Simulation summary

As measured, Cr2CdS4 (Fd-3m) has a saturation moment per atom of 0.843 μB (spinel). We ran AM05 on spinel Cr2CdS4 and found that its net magnetic moment μ is 0.9 Bohr magnetons per atom.